Simulation summary

MoOI$_{3}$ on Mo(321) by r2SCAN+rVV10//rev-vdW-DF2 (remark: the same calculation in rev-vdW-DF2 missed its lab check on binding energies; a pose with a barely broken bond is lower; some starts fell apart, so it may be short-lived) → ΔG of adsorption at 200 °C and a pressure of 10 Pa, harmonic adsorbate model -6.56 eV, ΔG of adsorption at 300 °C and a pressure of 10 Pa, harmonic adsorbate model -6.24 eV, ΔG of adsorption at 400 °C and a pressure of 10 Pa, harmonic adsorbate model -5.93 eV